{"compound": "a-GeO2", "system": "one H2O molecule", "method": "rev-vdW-DF2 on r2SCAN+rVV10 geometries", "remark": "not checked against measurements; a learned potential made the glass", "insertion energy at the most favorable site (from the gas phase, negative when bound, median across 5 cells) [eV]": -0.81}
{"compound": "a-GeSe2", "system": "one H2 molecule", "method": "r2SCAN+rVV10", "remark": "not checked against measurements; a learned potential made the glass", "insertion energy at the most favorable site (from the gas phase, negative when bound, median across 5 cells) [eV]": -0.11, "median solution energy over 5 cells with zero-point correction (most favourable site in each, relative to the free gas, negative if bound) [eV]": -0.06}